Simulation summary

When Li-substituted m-phase HfO2 (P21/c) with a Li cation fraction of 6.25% and a compensating O-vacancy fraction of 4.69% (stress-free, one quasi-random Hf30Li2O61 cell) is calculated with DFT (r2SCAN), the εr^S (static, mean) is 16.7, the lowest principal static κ at fixed strain is 14.5, the middle principal static relative permittivity at fixed strain is 17.5 and the highest principal static relative permittivity at constant strain is 18.1. When Tb-substituted m-phase Hf0.5Zr0.5O2 (P21/c) with a Tb cation fraction of 6.25% and a compensating O-vacancy fraction of 1.56% (stress-free, one quasi-random Hf15Zr15Tb2O63 cell) is calculated with DFT (r2SCAN), the εr^S (static, mean) is 18.6, the lowest principal static κ at fixed strain is 15.8, the middle principal static relative permittivity at fixed strain is 19.2 and the highest principal static relative permittivity at constant strain is 20.8. We ran DFT (PBEsol) on Al/Ta co-substituted Hf0.5Zr0.5O2 (monoclinic, P21/c) with cation fractions of 6.25% and 6.25%, respectively (clamped to the polar phase's (001) plane at 0% biaxial strain, in its own lowest orientation, one quasi-random Hf14Zr14Al2Ta2O64 cell) (remark: not checked against measurements) and found that its εr^S (static, mean) is 20.2, its static ε^S33 in the film frame, long axis along the normal and twofold axis in the plane is 16.8, its ⟨ε∞⟩ is 5.15, its lowest principal static κ at fixed strain is 16.6, its middle principal static relative permittivity at fixed strain is 21.9 and its highest principal static relative permittivity at constant strain is 22.1. When Lu-doped, O-deficient tetragonal HfO2 (P42/nmc) with Lu on 6.25% of cation sites and compensating vacancies on 1.56% of O sites (clamped to the polar phase's (111) plane at +2% biaxial strain, in its own lowest orientation, one quasi-random Hf30Lu2O63 cell) is calculated with r2SCAN+rVV10 (remark: this method missed its lab check; the tetragonal cell is distorted, and is tetragonal only on average), the εr^S (static, mean) is 27.9, the out-of-plane static permittivity at fixed strain, fourfold axis about 55° from the film normal is 24.1, the lowest principal static κ at fixed strain is 19.1, the middle principal static relative permittivity at fixed strain is 28.8 and the highest principal static relative permittivity at constant strain is 35.8.